Calculated properties

Within PBEsol, cubic Nb3W in Fm-3m, No. 225 is found to have a bulk modulus K of 215 GPa.

Within r²SCAN, L12 TiNi3 in Pm-3m is found to have a bulk modulus K of 213 GPa.

tetragonal Cs2NiO2 in I4/mmm, No. 139 was studied in r2SCAN+U, where its bulk modulus K equals 26 GPa.

tetragonal Zn2CoS3 in I-4m2, No. 119 was studied in r2SCAN+rVV10, where its bulk modulus K equals 80 GPa.